Computed values

r2SCAN+rVV10 run on P63/mmc InSe(0001) on C2/c LaNbO4(22-1) finished: W_sep = 0.38 J m-2, shortest interatomic distance across the interface = 2.80 angstrom, dipole potential step across the interface = -0.03 eV
HSE06 hybrid DFT run on GaP on Si(001) with Bi incorporated on Si sites at the interface, incorporated dose: 1.69x10^14 at/cm2 finished: energy on the substitutional site in the interior of Si relative to the main interface site = -0.04 eV, energy at the substitutional site in the third Si atomic layer relative to the main interface site = 0.01 eV, energy at the substitutional site in the second Si atomic layer relative to the main interface site = 0.00 eV
r2SCAN+rVV10 run on Pd13Te3(100) [Fd-3m]/SrSe(100) [Fm-3m] interface finished: shortest interatomic distance across the interface = 2.62 angstrom, dipole potential step across the interface = 1.54 eV
r2SCAN+rVV10 with HSE06 band edges run on WSi2(101) [I4/mmm]/Y2GeO5(20-1) [C2/c] interface (remark: this method failed a lab check: a barrier's change between two metals on one substrate) finished: electron Schottky barrier = 1.46 eV, hole Schottky barrier = 4.40 eV
r2SCAN meta-GGA run on α-FeSi2–AlGaSb2(001) interface finished: interface energy E_int = 1.47 J m-2
a dielectric-dependent hybrid+SOC run on Sr0.5Ca0.5Zr0.25Ti0.75O3/KTaxSb1−xO3 (x = 0.5) heterojunction, strained to Sr0.5Ca0.5Zr0.25Ti0.75O3 (001) finished: barrier height for holes going from Sr0.5Ca0.5Zr0.25Ti0.75O3 to KTa0.5Sb0.5O3 = 0.675 eV, calculated energy gap of Sr0.5Ca0.5Zr0.25Ti0.75O3 = 3.859 eV, calculated energy gap of KTa0.5Sb0.5O3 = 5.453 eV
r2SCAN+rVV10 with HSE06 band edges run on NbFeSb(110) [F-43m] deposited on LaYO3(100) [Pnma] finished: barrier height for holes going from NbFeSb to LaYO3 = 3.30 eV, barrier height for electrons going from LaYO3 to NbFeSb = -1.80 eV
r2SCAN with HSE06 band edges run on YIr–c-BN(001) interface (remark: this method failed its lab check) finished: electron Schottky barrier = 3.58 eV, hole Schottky barrier = 2.20 eV
r2SCAN+rVV10 run on Ni(111)/BiOI monolayer contact finished: unrelaxed W_sep = 0.701 J m-2, equilibrium interlayer distance d_eq = 2.513 angstrom, work function Φ of the contact = 4.941 eV, vacuum level change (sheet-covered minus bare surface) = -0.759 eV
r2SCAN with HSE06 band edges run on largely disordered Zr3Rh on amorphous Al2O3 with 7 O/nm² between them (remark: a learned potential made the glass; doubtful) finished: hole Schottky barrier = 4.663 eV
r2SCAN+rVV10 run on K(110) [Im-3m]/InGaO3(0001) [P63/mmc] interface (remark: this method failed a lab check: work of separation) finished: W_sep = 1.83 J m-2
r2SCAN+rVV10 run on MgSiAs2(110) [I-42d] deposited on ZnSiAs2(110) [I-42d] (remark: this method missed its lab check) finished: barrier height for holes going from MgSiAs2 to ZnSiAs2 = -0.42 eV, barrier height for electrons going from ZnSiAs2 to MgSiAs2 = -0.31 eV
r2SCAN+rVV10 run on Sn(100) coating on X2 oxyorthosilicate-type Y2SiO5(001) finished: interlayer distance at the interface = 2.40 angstrom
r2SCAN with HSE06 band edges run on HfZn2–ZnO(10-10) interface (remark: this method failed its lab check) finished: electron Schottky barrier = -0.41 eV, hole Schottky barrier = 2.91 eV
r2SCAN+rVV10 with HSE06 band edges run on CdS(110) [F-43m] deposited on InAs(110) [F-43m] (remark: this method missed its lab check) finished: barrier height for electrons going from InAs to CdS = 0.51 eV
r2SCAN+rVV10 run on F-43m AlP(110) on Pnma GdAlO3(001) finished: W_sep = 2.12 J m-2, shortest interatomic distance across the interface = 1.80 angstrom, dipole potential step across the interface = 1.57 eV